Computed values

formula, symmetry, case, theory, remark, "orbital magnetoresistance with the field perpendicular to the current (three-axis average, field × mean free path = 100 T nm) [%]", "orbital magnetoresistance with the field perpendicular to the current (three-axis average, field × mean free path = 1000 T nm) [%]", orbital LMR at B × MFP = 100 T nm (mean of three axes) [%], orbital LMR at B × MFP = 1000 T nm (mean of three axes) [%]
LaPd2Al3, P6/mmm, r2SCAN structure, HSE06 + Boltzmann transport with a constant mean free path, not checked against measurements, 3.3, 62, 1.2, 17